Formula  Space group  Theory  Volume per atom [Å³ per atom]
VRhIr₂  Cmcm, No. 63  DFT-r2SCAN  13.7
KRuBr6  F-43m  r2SCAN+rVV10  32.7
RbSnPO4  P21/m  DFT-r2SCAN  19.6
ZrMn₂  R3̄m, No. 166  DFT-r2SCAN  16.6
MgHfB₄  P6/mmm, No. 191  DFT-r2SCAN  9.8
Ba₃Au₄Si₄  C2/m, No. 12  DFT-r2SCAN  24.4
Rb₃BaMn₂F₉  P3̄m1, No. 164  r2SCAN+U  18.3
fcc RuH  -  DFT-r2SCAN  7.8
ScBeB14  Imma  DFT-r2SCAN  7.4
Hf₂Ni₂GaBi  I4̄2d, No. 122  DFT-r2SCAN  18.3
KBiMgBr₆  P312, No. 149  r2SCAN+rVV10  33.9
CaRuAs₂  P4/nmm, No. 129  DFT-r2SCAN  20.4
Ag₂NiV₂Te₆  P1̄, No. 2  r2SCAN+rVV10  26.4
Rb₂PbSb₂  C2/m, No. 12  r2SCAN+rVV10  38.5
ordered Cs₀.₅K₀.₅B₄O₆F  P321, No. 150  DFT-r2SCAN  12.0
DyAgTe₂  P4̄2₁m, No. 113  r2SCAN+rVV10  29.0
TaW  P1̄, No. 2  DFT-r2SCAN  16.8
VCo₃Ni₄  I4/mmm, No. 139  DFT-r2SCAN  10.8
CeThIr₂P₂  P3̄m1, No. 164  DFT-r2SCAN  19.7
NaCdSe  P1̄, No. 2  r2SCAN+rVV10  24.4
Rb2GaAlTe4  Fddd  r2SCAN+rVV10  38.1
Li₄Tm₃YS₈  R3̄m, No. 166  DFT-r2SCAN  19.9
Rb₃TaF₇  Cm, No. 8  DFT-r2SCAN  19.5
HgAs₂  C2/m, No. 12  r2SCAN+rVV10  24.1